Within B3LYP-D4/C-PCM with no outer waters, [CeF4(H2O)3]⁻(aq) (distorted capped trigonal prismatic, doublet) is found to have a min. bond length (Ce-F) of 2.248 angstrom, a maximum bond length r_max(Ce–F) of 2.307 angstrom, a distance from Ce to the nearest coordinated water oxygen of 2.784 angstrom and a longest Ce–OH2 bond length of 2.942 angstrom.